Computed values

* m-HfO2, N interstitial defect, total magnetic moment 0 μB for q = +1 and 1 μB for q = 0, metastable configuration at q = +1: HISS mass-weighted structural difference ΔQ = (Σ m_i ΔR_i²)^½ between charge states +1 and 0 7.13 amu^½ Å, maximum ionic displacement between the +1 and 0 charge states 0.93 Å